DFT results

ferroelectric orthorhombic HfO$_{2}$, $\mathrm{Sr_{Hf}}$-$\mathrm{Sr_{Hf}}$ complex, q = -1, S = 1/2, approximately C1 symmetry by r²SCAN on HSE06 geometries (remark: the electron may be partly the host's own) → spin population summed over all Hf atoms -0.02 electrons, spin population summed over all O atoms 0.99 electrons, spin population summed over all Sr atoms 0.02 electrons